Calculated properties

Ta4W5Mo (P4/mmm), zirconium-for-tantalum substitution (site 1 of 2), 1 in every 16 substituted by DFT (PBEsol) → energy of substitution 0.8 eV
HfRhSi (Pnma) by DFT (PBEsol) → DOS within ~0.4 eV of EF 0.608 states/eV per atom, isotropic shear modulus μ (Hill approximation) 107.4 GPa, Young's modulus E in the Hill approximation 274.3 GPa, Hill-averaged Poisson ratio 0.277, polycrystalline longitudinal sound velocity 5.592 km s⁻¹, shear sound speed (polycrystalline) 3.108 km s⁻¹
Ti2TaAl3 (Cmmm), neutral vacancy on the titanium sublattice, 36 atoms/cell by DFT (r2SCAN) → avg. 1NN radial relaxation around the defect (+ outward, − inward) -0.016 Å, largest displacement of a host atom 0.055 Å
lanthanum(II) bromide (R3m) by rev-vdW-DF2 → cell parameter a 4.084 Å, lattice parameter c 20.68 Å, calculated density 4.981 g/cm³, mean nearest-neighbour distance 3.041 Å, mean interlayer d-spacing 6.894 Å
Mo4InGeC2 (P-6m2) by PET-OMat-S (machine-learned potential) → K0 177 GPa
Sr4Sb3 (I-43d), neutral antimony-on-strontium antisite defect, 28-atom cell, Sr-rich growth conditions by DFT-LDA → formation energy 4.9 eV
CaYAgS3 (P21/m), (001) surface, 8.8 Å film by HSEsol → calculated minimum direct band gap 2.210 eV
Mg3HfNi4 (P4/mmm), (1 1 0) slab, slab thickness = 6.5 Å by DFT (PBEsol) → γ_surf 1.5 J/m2
MgPd2 (Pnma), (0 0 1) slab, slab thickness = 4.1 Å by hybrid DFT (HSE06) (remark: doubtful: it includes the strain energy of another functional's geometry) → γ_surf 1.4 J/m2
1T-tantalum disulphide (P-3m1), freestanding sheet, 2-layer-thick film by r2SCAN+D3(BJ) → mean nearest-neighbour distance 2.466 Å, thickness d from the bottommost to the topmost atom 8.989 Å, mean interlayer d-spacing 5.953 Å
ScNbPt2Sn2 (Pmn21) by SOGGA11-X → calculated largest Eg near the Fermi energy 2.171 eV, calculated energy gap between occupied and unoccupied states 2.171 eV
Au2AsPO8 (P-4) by WC → harmonic average of the effective mass of holes over crystal directions 3.032 m_0
MgHgI2 (P63/mmc) by DFT (r2SCAN) → formation enthalpy -1.0 eV/atom
Cs3IrO4 (I4/mmm) by r2SCAN+rVV10 → max. atomic spin moment ms 0.786 Bohr magnetons
ZnGa2SiAs4 (I-42m), germanium-for-gallium substitution, 1 in every 10 substituted by hybrid DFT (HSE06) (remark: doubtful: it includes the strain energy of another functional's geometry) → energy of substitution 1.9 eV
SrNi2F6 (C2/m) by PBEsol+DMFT → maximum dynamically screened moment of a d shell in the paramagnetic state 1.933 Bohr magnetons, maximum instantaneous local moment of a d shell 1.949 Bohr magnetons
Pt2NiCu5 (R3m) by DFT (PBEsol) → formation enthalpy 0.0 eV/atom
TiRuPtAl (P4mm), scandium-for-titanium substitution, 1 in every 8 substituted by DFT-LDA (remark: doubtful: it includes the strain energy of another functional's geometry) → energy of substitution -0.4 eV
PuFe3B2 (P6/mmm) by DFT (PBEsol) (remark: doubtful) → DOS within ~0.4 eV of EF 1.306 states/eV per atom, spin polarization ratio near the Fermi energy 64.72 %, max. atomic spin moment ms 4.132 Bohr magnetons
YWN3 (R3c), neutral vacancy on the yttrium sublattice, 40 atoms/cell by hybrid DFT (HSE06) → calculated largest Eg near the Fermi energy 1.412 eV, calculated energy gap between occupied and unoccupied states 0.616 eV, net μ_spin per cell 3 Bohr magnetons, max. atomic spin moment ms 0.512 Bohr magnetons
SeS (P212121), Cl substituting for Se (site 2 of 2), 1 in 16 by HSE06+D3(BJ) (remark: doubtful) → calculated largest Eg near the Fermi energy 1.260 eV
Y8P4Se3 (C2/m), neutral vacancy on the phosphorus sublattice (site 2 of 3), 30 atoms/cell by DFT (r2SCAN) → DOS within ~0.4 eV of EF 0.409 states/eV per atom
KGaH2 (Cmcm), (0 0 1) slab, slab thickness = 9.0 Å by r2SCAN-L (remark: doubtful: it includes the strain energy of another functional's geometry) → γ_surf 0.5 J/m2
W3MoRu12 (Pmm2), neutral tungsten-on-ruthenium antisite defect (site 2 of 8), 32 atoms/cell by hybrid DFT (HSE06) → DOS within ~0.4 eV of EF 0.738 states/eV per atom